We ran r2SCAN+rVV10//rev-vdW-DF2 on the reaction N2H4* → 2 NH2* on Mo(110) precovered with 1.7 (Cp) per nm² (1.75 nm² cell) (remark: the same calculation in rev-vdW-DF2 missed its lab check on clean surfaces' barriers; the clean surface's cell may differ in width) and found that its transition-state destabilization relative to the clean surface, both energies referenced to the gas (positive = less stable) is 0.27 eV.

When the reaction N2H4* → NH2NH* + H* on Ru(0001) precovered with 1.3 (Cp) per nm² (1.59 nm² cell) is calculated with RPBE//rev-vdW-DF2 (remark: the clean surface's cell may differ in width), the transition-state destabilization relative to the clean surface, both energies referenced to the gas (positive = less stable) is 0.30 eV.

When the surface reaction Rh(CH2CHCH2)3(ads) + O(ads) → Rh(CH2CHCH2)2(CH2CHCH)(ads) + OH(ads) on Rh(111) bearing 10.2 preadsorbed O per nm² (slab cell with a surface area of 1.57 nm²) is calculated with r2SCAN+rVV10//rev-vdW-DF2 (remark: the same calculation in rev-vdW-DF2 missed its lab check on clean surfaces' barriers; the slab's lower magnetic state isn't used; the clean surface's cell may differ in width; it binds differently on the clean surface), the transition-state destabilization relative to the clean surface, both energies referenced to the gas (positive = less stable) is 1.56 eV.

When the reaction Ir(acac)(CO)2* + O* → Ir(CH3C(O)CC(CH3)O)(CO)2* + OH* on Ir(111) precovered with 5.0 O per nm² (1.61 nm² cell, acac: acetylacetonate) is calculated with r2SCAN+rVV10//rev-vdW-DF2 (remark: the same calculation in rev-vdW-DF2 missed its lab check on clean surfaces' barriers; the clean surface's cell may differ in width), the transition-state destabilization relative to the clean surface, both energies referenced to the gas (positive = less stable) is 0.93 eV.